KAlTe₂ in I4/mcm by PBEsol => mean atomic volume 31.2 Å3/atom